Computed values

NaBe2Zn2P3 (R3m), R3m order with 67% unlike pairs; DFT (PBEsol); speed of sound (longitudinal, polycrystalline) 5.716 km/s; transverse sound velocity vt of the polycrystalline aggregate 3.314 km/s; ΘD (elastic) 431.9 K
rhombohedral BaNiCu₂ (#160); r2SCAN+SOC; DOS within ~0.2 eV of EF 0.536 states/eV per atom
Sc6HfZrO2 (Cm); HSE06 hybrid DFT; DOS within ~0.2 eV of EF 0.700 states/eV per atom
tetragonal PtTi₄Al₅ (#83), +2.4% strain applied along the [001] axis; LDA (VWN); DOS within ~0.2 eV of EF 0.623 states/eV per atom
tetragonal Gd₃Si₂ (#127); DFT (PBEsol); magnetic moment per atom 4.45 μB per atom
tetragonal Cu₇Al (#139); r2SCAN meta-GGA; DOS within ~0.2 eV of EF 0.261 states/eV per atom
trigonal Sr₂NiPtO₆ (#164), fixed Ba₂NiPtO₆ cell; WC; electron band mass 1.43 m_e
FeRh2Al3 (P4/mmm), +5.4% shear strain between [100] and [001]; HSE12s; DOS within ~0.2 eV of EF 0.145 states/eV per atom